Computed values

1. SiC in P63mc, #186, interstitial hydrogen at a double Shockley-type stacking fault on (0001), (6,2) in Zhdanov notation,, 4H polytype, Zhdanov notation read toward the Si face, charge state +1, relative to its most stable bulk site on the lower-energy side of the polar fault: PBEsol on rescaled r2SCAN geometries (VASP) (remark: not checked against measurements; a relaxation didn't converge; uncertain by about 0.01 eV from the potential step across the fault) site energy E_site for a position adjacent to 1 C and offset 2.2 Å from the middle of the fault toward the anion-polar face 0.071 eV, site energy E_site for a position adjacent to 1 C and offset 4.8 Å from the middle of the fault toward the anion-polar face 0.017 eV
2. Mo(110) surface with a 1/2 ML (2×1) oxygen overlayer in threefold sites, surface Mo atom (bonded to O and 10 Mo, and to C of the adsorbate; 1.1 Å below the adsorbate-free surface's top heavy atom) beside intact adsorbed 3-hexyne, surface coverage 0.89 nm⁻²: PBEsol ΔSCF on r2SCAN+rVV10 geometries (remark: its lab check passed, but had no case like this; a bond of the surface opens) Mo 3d5/2 binding energy (referenced to the Fermi level, calibrated to one measured line) 228.18 eV, Mo 3d5/2 core-level shift with respect to the substrate line 0.28 eV
3. amorphous In-Ga-Zn oxide (In:Ga:Zn = 2:1:1), O atom (bonded to 1 In, 1 Ga and 2 Zn; 3.34 Å from the defect) at an O vacancy holding one H (charge +1; as H on metal; the missing O was bonded to 3 In and 1 Zn; nearest metals Zn at 1.9 Å, In at 2.2 Å, In at 2.4 Å, In at 2.6 Å and In at 3.5 Å): DFT (r2SCAN) (remark: not checked against measurements; a learned potential made the glass; without the cell's charged background, about 0.2 eV higher per unit of positive charge; with the core hole its sign may differ) initial-state chemical shift of the O 1s binding energy from its mean in the defect-free film 0.37 eV, defect-induced initial-state shift in the O 1s binding energy of the same atom 0.03 eV
4. Si–N bond cleavage in Si(CH3)3-NHSiH3 (a cluster model of SiCN) by HF2⁻ in aqueous solution, associative pathway, 3 additional explicit waters, etchant concentration 1 mol/L: LC-ωPBE-D3(BJ)/SMD//B3LYP-D4 (remark: this method missed its lab check; in ωB97M-V/SMD it lies below a neighboring minimum, so is no barrier from that side) free energy of the second transition state (Si–N bond breaking) relative to the isolated reactants at 25 °C 51.8 kJ mol⁻¹
5. the reaction Al(N(CH3)2)2(acac)* → Al(N(CH3)2)(acac)* + N(CH3)2* on Al-terminated θ-CuAl2(001), acac: acetylacetonate: rev-vdW-DF2 (remark: this method missed its lab check) reaction barrier measured from the adsorbed reactant 1.09 eV, TS energy vs. gas-phase reactant -1.63 eV
6. single Rh atom on S-deficient freestanding monolayer 1H-NbS2, one S atom removed from the top surface, binding site reached from above the sheet: rev-vdW-DF2 Bader charge of Rh -0.45 e, local magnetic moment on the Rh atom from Hirshfeld partitioning 0.00 Bohr magnetons, spin moment of the whole cell (N↑ − N↓) 0 Bohr magnetons, nearest-neighbour Rh–Nb distance 2.50 Å
7. bare TiN(100) surface, O atom (bonded to Ru, and to Ti of the surface; one of 4 alike) of intact adsorbed RuO4, surface coverage 0.86 nm⁻²: r2SCAN ΔSCF on r2SCAN+rVV10 geometries (remark: its lab check passed, but had no case like this; partly dissociated, with a bond stretched by over 18%) O 1s binding energy (referenced to the Fermi level, calibrated to one measured line) 529.32 eV
8. the reaction CH3NH* → CH2NH* + H* on Si/Ti-terminated Ti5Si3(0001): rev-vdW-DF2 (remark: not checked against measurements; the program warned about an electronic state) reaction energy at infinite separation of the adsorbed species -0.96 eV
9. single S atom on a pristine freestanding 1H-WS2 monolayer: rev-vdW-DF2 on r2SCAN+rVV10 geometries (remark: r2SCAN+rVV10 missed the one such barrier measured; bonds of the sheet break open; the guest pulls one of the sheet's atoms from its place; changing places with one of the sheet's atoms may be far easier; changing places with one of the sheet's atoms is probably far easier; partly strain, at r2SCAN+rVV10's lattice constant) TS energy for crossing the sheet (free-atom reference) 3.68 eV
10. Ni-doped polar orthorhombic ZrO2 (Pca2₁) with Ni on 6.25% of cation sites and charge-compensating vacancies on 3.12% of O sites, σ = 0, Zr30Ni2O62 SQS (one configuration), monodomain, direction 1 = longest axis, direction 3 = +P defined from the fluorite structure: DFT (PBEsol) (remark: not checked against measurements) elastic stiffness coefficient c44 (Voigt notation) 66 GPa, elastic stiffness coefficient c55 (Voigt notation) 65 GPa, elastic stiffness coefficient c66 (Voigt notation) 85 GPa
11. a-InGaZnO4 (cooling rate 270 K/ps), O atom (bonded to 4 In; 3.27 Å from the defect) at an O vacancy (charge 0; the missing O was bonded to 2 In and 2 Zn; nearest metals In at 1.4 Å, Zn at 2.0 Å, Zn at 2.0 Å, Zn at 3.3 Å and Ga at 3.3 Å): DFT (r2SCAN) (remark: such values missed their lab check; a learned potential made the glass; the structure isn't a minimum in HSE06; includes a lasting rearrangement of the glass) NQCC C_Q for ¹⁷O 1.49 MHz, EFG tensor asymmetry 0.51
12. Dy-doped polar orthorhombic HfO2 (Pca2₁) with Dy on 6.25% of cation sites and charge-compensating vacancies on 1.56% of O sites, zero stress, single Hf30Dy2O63 SQS, homogeneous polarization switching via the tetragonal phase: r2SCAN+rVV10 (remark: the tetragonal structure is distorted; 4f levels left out) VTS per cation 33.55 Å³, theoretical VBM–CBM gap (at the transition state) 4.34 eV
13. gaseous AlH(tBu), name: (tert-butyl)hydridoaluminium: PBE0-D3(BJ)//ωB97X-D3(BJ) ionization energy (adiabatic) 6.45 eV
14. monoclinic HfO2, Ta(i) defect: DFT (r2SCAN) (remark: this charge state isn't settled) d_min(Ta–O), q = +3 2.02 Å
15. the (10-17)[1-210] symmetric tilt grain boundary in hcp Ru: RPBE (remark: the same calculation in r2SCAN missed its lab check) GBE (grain boundary energy) 1.585 J/m^2
16. initially bare AlN(10-10), after adsorbing 1.1 HF per nm², 0.93 nm² cell: HSE06//r2SCAN+rVV10 vacuum level offset between the modified and unmodified surfaces (modified minus unmodified), referenced to the bulk-like region of the slab 0.49 eV
17. TS for the homogeneous vapor-phase exchange of ligands that converts Zn(CH3)2 and SiH2Cl2 into Zn(CH3)Cl and SiH2ClCH3, reaction path with spin multiplicity 1: ωB97X-D3(BJ) interatomic distance R(Si-C) of the incipient bond 2.23 Å, Mayer bond order (MBO) of the Si–C bond being formed 0.60
18. a free-standing (100) film of 6 cation layers cut from θ (C2/m) Al2O3, indexed on a 11.8 × 2.9 × 5.6 Å cell, 2×1 cell, with 1 NH3 taken up on each face per 33 Å² cell: LDA on r2SCAN+rVV10 geometries (remark: not checked against measurements; sensitive to the arrangement of H) magnitude of the vacuum-level step across the film 0.00 eV
19. compacted amorphous SiO2, one triplet O2 molecule: rev-vdW-DF2 on r2SCAN+rVV10 geometries (remark: not checked against measurements; the glass is a bond-switching model; the search can miss sites where the gas takes an electron or reacts) E_sol (most stable site, vs. free gas, < 0 if bound, median of 5 cells) -0.03 eV
20. conversion of aqueous [Ru(CH3N5)(OH)(H2O)4]²⁺ to [Ru(CH3N5)2(OH)2(H2O)2]⁺ by uptake of CH2N5⁻ and loss of H2O, ligand, in any protonation state: 5-aminotetrazolate: ωB97M-V/SMD//B3LYP-D4 with 12 explicit outer waters (remark: this method missed its lab check; the method's mean absolute error on like measurements is 1.8 log units) decadic logarithm of the complexation constant at 25 °C 7.1, ΔrG° at 25 °C -40.3 kJ mol⁻¹
21. gas-phase reaction HfEt4 + H2O → HfEt3(OH) + C2H6: CCSD(T)//PBE0-D3(BJ) (remark: not checked against measurements) molar enthalpy of reaction, Δ_rH_m, at 298 K -204.4 kJ mol⁻¹
22. amorphous In-Ga-Zn-O (In:Ga:Zn = 5:1:6), In atom (bonded to 6 O at 2.13 to 2.26 Å), melt-quench model no. 4, without defects: HSE06 on r2SCAN geometries (remark: such values missed their lab check, which had only other elements; a learned potential made the glass) ¹¹⁵In quadrupolar coupling constant C_Q 186 MHz
23. amorphous In-Ga-Zn-O (In:Ga:Zn = 2:2:1), O atom (bonded to 3 Zn at 1.82 to 1.92 Å), melt-quench model no. 8, without defects: HSE06 on r2SCAN geometries (remark: such values missed their lab check; a learned potential made the glass) NQCC C_Q for ¹⁷O 5.29 MHz
24. β-Si3N4 in P63/m, Mg on Si's site next to O on N's site, charge 0, spin 1/2, on the N site with 3 Si at a mean 1.74 Å, about C1 symmetry, nucleus: Si with 4 N at 1.72 to 1.74 Å, 1.74 Å from the atom with the most spin, the lower in isotropic coupling's size of 2 such: DD-PBE0 on HSE06 geometries (remark: the isotropic part lacks core polarization) ²⁹Si isotropic hyperfine coupling constant 27.3 MHz, axial spin-dipolar term b of the ²⁹Si A-tensor (A∥ = a_iso + 2b) 0.38 MHz
25. clean Cu(111) surface, reaction Ru(EtCp)2 → Ru(EtCp)* + EtCp* (Ru(EtCp)2 = bis(ethylcyclopentadienyl)ruthenium) at a full inhibitor layer of pyridine (bound by pyridine → C5H4N* + ½ H2; 4.7 per nm²), 10 Pa gas pressure, 1.48 nm² cell: transition-state theory on rev-vdW-DF2//r2SCAN+rVV10 (remark: not checked against measurements; a surface atom is drawn up, over an unknown barrier; from a constrained structure, not a true saddle; the final products' energy is unknown; with estimated vibrations) lg(r_net / s⁻¹) per site, competing pathways excluded, T = 150 °C -42.4, lg(r_net / s⁻¹) per site, competing pathways excluded, T = 250 °C -34.4, lg(r_net / s⁻¹) per site, competing pathways excluded, T = 350 °C -28.9
26. TS for the homogeneous vapor-phase exchange of ligands that converts RhCl3 and BH3 into RhHCl2 and BH2Cl, spin multiplicity 1, reaction step 1/2: ωB97X-D3(BJ) B-Cl internuclear distance for the bond formed in going from reactants to products 1.91 Å, B-Cl Mayer bond order (bond formed by the reaction) 0.83
27. In-Ga-O in the amorphous phase (In:Ga at. ratio 2:1), O atom (bonded to 3 In and 1 Ga; 2.47 Å from the defect) at an O vacancy holding one H (charge -1; as H on metal; the missing O was bonded to 2 In and 1 Ga; nearest metals In at 1.4 Å, In at 1.9 Å, Ga at 2.2 Å, In at 3.4 Å and In at 3.4 Å): DFT (r2SCAN) (remark: such values missed their lab check; a learned potential made the glass; metals trap two of the electrons, and in HSE06 such forms are almost never as stable as charge +1; the sign means little, as η is near 1) NQCC C_Q for ¹⁷O 1.56 MHz, EFG tensor asymmetry 0.98
28. bare anatase TiO2(101), surface Ti atom (bonded to 5 O, and to Cl of the adsorbate; 0.7 Å below the adsorbate-free surface's top heavy atom) beside intact adsorbed MoO2Cl2, coverage 0.86 per nm²: PBEsol ΔSCF on r2SCAN+rVV10 geometries (remark: its lab check passed, but had no case like this; partly dissociated, with a bond stretched by over 18%; less sure for a transition metal in a compound) Ti 2p3/2 core-level shift with respect to the substrate line 0.12 eV
29. Ga(NMe2)3 adsorbed on fluorinated bixbyite In2O3(111), with 10.1 F per nm², adsorbed as the whole molecule, 0.56 per square nanometre: rev-vdW-DF2//r2SCAN+rVV10 (remark: not checked against measurements; the gap nearly closes, so it's sensitive to the cell and method; one of several forms of this termination; counts from the monomer, though the vapour can be largely dimers; a bond of the surface opens) binding energy to the surface (negative if bound) -2.98 eV
30. carbon-doped oxide (SiCOH) with one CH3 for every three Si (amorphous Si30C10O55H30 model), one NH3 molecule, closest guest–host pair H···O at 2.10 Å, in one cell's bottleneck centred 1.25 Å from the nearest atom of the glass without the guest: r2SCAN on r2SCAN+rVV10 geometries (remark: not checked against measurements; the glass is a bond-switching model; a lower path may be missing) Ea for permeation (highest transition state on the easiest route through the glass vs. the free gas) 0.52 eV, Ea for diffusion (highest transition state on the easiest route through the glass vs. the most stable site) 0.77 eV
31. Magnéli phase Ti5O9: r2SCAN+rVV10//rev-vdW-DF2 (remark: not checked against measurements; its phonons are doubtful; open d shells are described poorly without a U; a lower electronic state may exist) harmonic formation free energy at 200 °C relative to solid Ti and gaseous O2 at 1 bar -3.047 eV/atom, harmonic formation free energy at 300 °C relative to solid Ti and gaseous O2 at 1 bar -2.987 eV/atom, harmonic formation free energy at 400 °C relative to solid Ti and gaseous O2 at 1 bar -2.929 eV/atom
32. gaseous SiMe3(NHMe), name: trimethyl(methylamino)silane: binary-encounter-Bethe (BEB) theory on Hartree-Fock orbitals with an ωB97M-V threshold (remark: not checked against measurements) total electron-impact ionization cross section at 70 eV 17.1 Å², total electron-impact ionization cross section at 100 eV 16.6 Å², total electron-impact ionization cross section at 200 eV 13.0 Å², total electron-impact ionization cross section at 500 eV 7.57 Å², total electron-impact ionization cross section at 1000 eV 4.57 Å²